First-principles data

Crystal  Space group  Functional  Result  experimental value
trigonal Sc$_6$Sb$_2$TeI$_6$  P$\bar{3}$m1, #164  r²SCAN  ratio of the two largest principal plasma energies (smaller/larger) 1; solar absorptivity of a planar surface 69 %; visible light transmission (VLT) at 200 nm film thickness 10 %; plasmonic FOM (−Re ε/Im ε) at 555 nm 0.00; R(555 nm) 13 %; polarization-dependent reflectance difference (555 nm) 7 points  -
hexagonal Ir$_4$YCa  P6$_3$mc, #186  r²SCAN  ρ$_{calc}$ 14.01 g/cm^3; energy above the lowest-energy combination of other phases -10 meV atom⁻¹; cohesive energy E$_c$ 6.49 eV atom⁻¹; Fermi-level density of states 0.61 per eV per atom  -
Cs3RbPb2Si2  P1  HSE  calculated minimum direct energy gap 1.24 eV; calculated fundamental gap including spin–orbit effects 1.10 eV; ρ$_{calc}$ 4.42 g/cm^3; energy above the lowest-energy combination of other phases 15 meV atom⁻¹  -
Po3Se4  R-3m  r2SCAN+rVV10  shear modulus 9 GPa; Young's modulus of elasticity 26 GPa  -
orthorhombic WVKO$_6$  Pnma, #62  r²SCAN  ρ$_{calc}$ 4.85 g/cm^3; energy above the lowest-energy combination of other phases 14 meV atom⁻¹; cohesive energy E$_c$ 5.81 eV atom⁻¹  -
rhombohedral SnCu$_2$Se$_2$Br$_2$  R$\bar{3}$m, #166  r²SCAN  bulk modulus 26 GPa  -
orthorhombic Sn$_2$HfSeS$_3$(001) surface  Pnma, #62  r2SCAN+rVV10  VBM depth below vacuum 4.58 eV  -
trirutile WV$_2$O$_6$  -  Boltzmann equation in r2SCAN+U  relative contribution of phonon coherences to the lattice thermal conductivity at 300 K (BTE, r2SCAN+U) 5.60 %; average frequency-normalised phonon broadening at 300 K at the r2SCAN+U level 1.9 %  -
hexagonal TaC (tantalum(IV) carbide)  P6$_3$/mmc, #194  r²SCAN  ρ$_{calc}$ 14.20 g/cm^3; energy above the lowest-energy combination of other phases 52 meV atom⁻¹; cohesive energy E$_c$ 8.42 eV atom⁻¹; Fermi-level density of states 0.29 per eV per atom  TaC (cubic, Fm-3m): cohesive energy = 8.51 eV per atom (atomization energy from thermochemical data at 298 K); TaC (fcc, Fm-3m): density = 14.5 g/cm³
hexagonal Co$_3$HoB$_2$  P6/mmm, #191  GGA-PBEsol  ρ$_{calc}$ 9.64 g/cm^3; Fermi-level density of states 0.49 per eV per atom  -
hexagonal Al$_4$ZnON$_4$  P6$_3$mc, #186  r²SCAN  shear modulus 110 GPa; Young's modulus of elasticity 278 GPa  -
monoclinic Cu$_3$Ni$_5$Mn$_2$Gd$_2$(102) surface  P2/m, #10  r²SCAN  surface formation energy 1.76 J/m2  -